Simulation summary

Task: estimate the GGA-PBEsol result for CoPt₂ (100) (space group I4/mmm) (6.7 Å thick).
Answer: work function Φ 4.91 eV

Q: What does r²SCAN give for Pd₅Ni (101) (space group P4/mmm) (5.3 Å thick)?
A: The work function Φ is 4.89 eV.

Q: What does r²SCAN give for the (11-20) surface of Hf3NbAl2C2 (space group P3m1) (6.4 Å film)?
A: The work function Φ is 3.25 eV.

Q: What does HSE03 give for Nb₂W (001) (space group I4/mmm) (14.6 Å thick)?
A: The work function Φ is 3.88 eV.

Task: estimate the HSE result for a film, in (100) orientation, of ordered In₀.₂₅Ga₀.₇₅ (t_film ≈ 8 Å, surface ∥ parent {110}_tet).
Answer: work function Φ 4.17 eV

Task: estimate the HISS result for IrCo₇Ni₂ (100) (space group C2/m) (18.7 Å thick) (remark: doubtful).
Answer: work function Φ 4.54 eV

Q: What does r²SCAN give for the (100) surface of Nb6PtGa (space group I4/mmm) (4.8 Å film)?
A: The work function Φ is 4.46 eV.

Task: estimate the HSE result for Ni₆Cu₃Sn₂Sb (101̄0) (space group P3̄m1) (3.6 Å thick).
Answer: work function Φ 4.31 eV